{"formula": "PbCdSSe", "sg": "R3m", "case": "+1.5% biaxial strain in the (11-20) plane", "xc": "PBE0@PBE", "calculated smallest valence-to-conduction band gap at the same k-point [eV]": 1.967}
{"formula": "GeSi5C6", "sg": "P3m1", "case": "on the lattice of SnSi5C6", "xc": "HSE06@PBE", "calculated smallest valence-to-conduction band gap at the same k-point [eV]": 4.111}
{"formula": "TiBaO₃", "sg": "C222₁", "case": "+1.5% uniaxial strain along [001]", "xc": "DFT-PBE", "calculated smallest valence-to-conduction band gap at the same k-point [eV]": 2.255, "experimental value": "unstrained TiBaO3 (P4mm): smallest direct gap = 3.05 eV (298 K, optical absorption)"}
{"formula": "Pb₂SbNbO₆", "sg": "Amm2", "case": "+2% biaxial strain in the (010) plane", "xc": "PBE0@PBE", "calculated smallest valence-to-conduction band gap at the same k-point [eV]": 3.672}
{"formula": "B20 OsSi", "xc": "HSE06@PBE", "calculated smallest valence-to-conduction band gap at the same k-point [eV]": 0.996, "experimental value": "band gap = 0.34 eV (cubic)"}
{"formula": "LuLaMgO₄", "sg": "I4mm", "xc": "mBJ", "calculated smallest valence-to-conduction band gap at the same k-point [eV]": 4.397}
{"formula": "FeLiN", "sg": "P6₃mc", "case": "+1.5% uniaxial strain along [0001], other dimensions held", "xc": "DFT-HSE06", "calculated smallest valence-to-conduction band gap at the same k-point [eV]": 1.507}
{"formula": "Ge3As4", "sg": "P31c", "xc": "PBEsol0", "calculated smallest valence-to-conduction band gap at the same k-point [eV]": 0.690}